With PW91, we obtain for tetragonal TiTaC2 (P4/mmm, #123) a formation enthalpy of -0.85 eV/atom.